1. Ga dangling bond (back-bonds to two As and one O) near Al₂O₃ on In₀.₅Ga₀.₅As(001) with a cation-terminated surface, 0.5 Å into the In0.5Ga0.5As from interface 2, the lower cation-terminated (001) face of In0.5Ga0.5As against Al2O3, total charge +1, reaction: Ga-H → bare Ga + H in a nearby bond: HSE (remark: one path at one site in one model; the bonds that change differ from those named; an end point may not be fully relaxed; the products have a lower arrangement; not checked against measurements) energy of the final state relative to the neutral passivated site alone and a hole at the valence edge of In0.5Ga0.5As 0.83 eV